Calculations on MgZnCd3O5 (space group Cm) with PBEsol yield an average nearest-neighbor distance around Zn (CN = 4) of 1.986 Å and an average nearest-neighbor distance around Cd (CN = 4) of 2.193 Å. With r2SCAN, we obtain for Zn4Hg5S3Te6 (space group P1) an average nearest-neighbor distance around Zn (CN = 4) of 2.577 Å. Calculations on Mg3ZnCd2S3Se3 (space group Cm) with PBE yield an average nearest-neighbor distance around Zn (CN = 4) of 2.424 Å and an average nearest-neighbor distance around Cd (CN = 4) of 2.614 Å. Calculations on HgZn5S4Se2 (space group Cm) with r2SCAN yield an average nearest-neighbor distance around Zn (CN = 4) of 2.383 Å. With PBE, we obtain for Zn8S4Se3Te (space group Pm) an average nearest-neighbor distance around Zn (CN = 4) of 2.448 Å. Calculations on MgZn5GaAl3O12 (space group Cm) with PBE yield an average nearest-neighbor distance around Zn (CN = 4) of 1.976 Å and an average nearest-neighbor distance around Mg (CN = 4) of 1.960 Å.